Calculated properties

crystal; symmetry; system; functional; remark; result
In2ZrF6; P-3m1; -; rVV10; -; formation energy -2.96 eV/atom
ordered GeS0.25Se0.75; P21/m, monoclinic; sheet, 3 layers; rVV10; -; "mean distance to the nearest neighbour 2.558 Å; height between the outermost atoms 13.86 Å; mean spacing of the layers 5.574 Å"
ordered Si0.5Sn0.5 (001); I213, cubic; 7.1 Å film, hydrogen-capped; DFT-PBEsol; -; electron affinity 3.93 eV
Ti4MoBi; C2/m; (010) surface, 5.1 Å film; DFT (LDA); -; work function 3.62 eV
ordered Ga0.2Al0.8P0.2Sb0.8 (100); Imm2, orthorhombic; 4.3 Å film; DFT-r2SCAN; -; ionization energy 5.51 eV
InAl5Sb6; Pm, monoclinic; neutral Sb-site vacancy (V(Sb)) (site 5 of 6), 24-atom cell; DFT (LDA); doubtful; "net spin moment of the cell 0.000 μB; largest spin moment on one atom 0.000 μB"
TiVN; P21/c, monoclinic; -; DFT-r2SCAN; -; density of states within about 0.4 eV of the Fermi level 0.536 states/eV per atom
CdSiP2 chalcopyrite; -; Se atom occupying a Cd lattice site (Se(Cd)), 1 in 10; DFT-PBEsol; -; substitution energy 1.93 eV